Computed values

## monoclinic InAlGaB2N5 (Cm), -2.4% biaxial strain parallel to (001)
GW (G0W0 from r²SCAN) results
theoretical smallest valence-to-conduction band gap at the same k-point: 3.336 eV